{"compound": "As₃BiIn₄", "space_group": "#215", "method": "r²SCAN+rVV10", "compression modulus [GPa]": 53}
{"compound": "ZrSiS (001)/Ni₂Si (100) junction", "method": "r²SCAN+rVV10", "work of separation [J/m²]": 1.85, "shortest nearest-neighbor distance across the interface [Å]": 2.12, "interfacial contact potential [eV]": 0.222}
{"compound": "film of MnO₂ (101) on RuP₂ (010), coincidence cell 2", "method": "r²SCAN+rVV10 with HSE06 band edges", "valence band offset of the film with respect to the substrate [eV]": -0.267, "conduction band offset of the film with respect to the substrate [eV]": 0.462}
{"compound": "I4/mcm KN3(001) on Fm-3m PbS(100)", "method": "r²SCAN+rVV10 with HSE06 band edges", "valence band offset of the film with respect to the substrate [eV]": -2.94, "conduction band offset of the film with respect to the substrate [eV]": 2.14}
{"compound": "BaF₂ (111)/Li₃P (0001) junction, coincidence cell 2", "method": "r²SCAN+rVV10", "work of separation [J/m²]": 0.940, "shortest nearest-neighbor distance across the interface [Å]": 1.80, "interfacial dipole [eV]": -0.0101}
{"compound": "Ni₃Si (100)/TiN (100) junction", "method": "r²SCAN+rVV10", "work of separation [J/m²]": 2.94, "shortest nearest-neighbor distance across the interface [Å]": 1.97, "interfacial contact potential [eV]": 2.23}
{"compound": "Pnma YAlO3(100) on Ia-3 Ho2O3(110), fit 2", "method": "r²SCAN+rVV10 with HSE06 band edges", "remark": "4f levels left out", "valence band offset of the film with respect to the substrate [eV]": -0.652, "conduction band offset of the film with respect to the substrate [eV]": 1.17}
{"compound": "RbLuSe₂ (0001)/Mg₃BN₃ (10-10) junction", "method": "r²SCAN+rVV10", "work of separation [J/m²]": 0.214, "shortest nearest-neighbor distance across the interface [Å]": 3.04, "interfacial dipole [eV]": -0.879}
{"compound": "LaYO₃ (100)/Xe (110) junction, coincidence cell 2", "method": "r²SCAN+rVV10", "work of separation [J/m²]": 0.215, "shortest nearest-neighbor distance across the interface [Å]": 3.49, "interfacial dipole [eV]": 0.614}
{"compound": "NiSi on Si(001), with segregated Al", "method": "r2SCAN", "interface energy E_int [J/m²]": 1.26}
{"compound": "cubic C (110)/MgO (100) junction, coincidence cell 2", "method": "r²SCAN+rVV10", "shortest nearest-neighbor distance across the interface [Å]": 3.03}
{"compound": "Ta₃N₅ (110)/ScAl₃N₄ (010) [wurtzite (11-20)] junction", "method": "r²SCAN+rVV10", "work of separation [J/m²]": 1.95, "shortest nearest-neighbor distance across the interface [Å]": 1.86, "interfacial dipole [eV]": 1.37}
{"compound": "NiAl (110)/Ag₅SbS₄ (010) contact", "method": "r²SCAN+rVV10 with HSE06 band edges", "remark": "this method failed a lab check: a barrier's change between two metals on one substrate", "Φ_Bn [eV]": 0.854, "Φ_Bp [eV]": 0.626}
{"compound": "Pd (111) coating on Ca-ended CaSnO₃ (010) (orthorhombic perovskite type)", "method": "r²SCAN+rVV10 with HSE06 band edges", "Φ_Bn [eV]": 1.17}
{"compound": "NiSi₂/AlAs (001) contact", "method": "r2SCAN", "interface energy E_int [J/m²]": 0.901}
{"compound": "Ti₃SiC₂ (0001)/CaTa₄O₁₁ (10-12) junction", "method": "r²SCAN+rVV10", "shortest nearest-neighbor distance across the interface [Å]": 1.92}